Calculated properties

TiNb2AlC2 (P63/mmc)
functional: DFT-PBEsol
cell volume per atom: 12.8 A^3/atom

trigonal titanium tantalum gallium carbide (TiTaGaC) (#164), in the HfTaGaC lattice
functional: PBEsol+DMFT
max. long-lived d moment (PM state): 0.051 μB
largest instantaneous d-electron local moment: 1.558 μB
quasiparticle mass enhancement 1/Z: 1.047

orthorhombic Hf2NbSi2Ge (#65), in the Hf2VSi2Ge lattice
functional: optB88-vdW
remark: doubtful
mean density of states in a window of roughly ±0.2 eV centred on E_F: 0.464 states/eV per atom

rhombohedral Sc3GaSe3S3 (#146)
functional: DFT (LDA)
theoretical band gap: 0.75 eV

ErAl2 (Fd-3m)
functional: MACE-MPA-0 (machine-learned potential)
cell volume per atom: 20.0 A^3/atom

trigonal Ag-Sn compound Ag7Sn2 (#164)
functional: PET-OMat-S (machine-learned potential)
formation energy from the elements: 0.00 eV/atom

rhombohedral CaTl2Se2O8 (#166)
functional: DFT (r2SCAN)
formation energy from the elements: -1.32 eV/atom

monoclinic Ta-Rh-Co-Ir compound Ta3RhCo4Ir4 (#10)
functional: DFT (r2SCAN)
cell volume per atom: 13.5 A^3/atom

Au4Ni3 (Cm), on the lattice of Rh4Ni3
functional: DFT (r2SCAN)
mean density of states in a window of roughly ±0.2 eV centred on E_F: 1.101 states/eV per atom

monoclinic Pt-Ag-Au compound Pt3AgAu (#8), Cm-type ordering
functional: DFT (LDA)
remark: doubtful: it includes the strain energy of another functional's geometry
formation energy from the elements: 0.02 eV/atom

rhombohedral ordered Mg0.4Hg0.4Zn0.2S (#160)
functional: hybrid DFT (HSE06)
formation energy from the elements: -0.87 eV/atom

hexagonal molybdenum cobalt germanide (MoCoGe) (#194), external pressure of 6 GPa
functional: PET-OMat-S (machine-learned potential)
H − H(Pnma): 105.0 meV atom⁻¹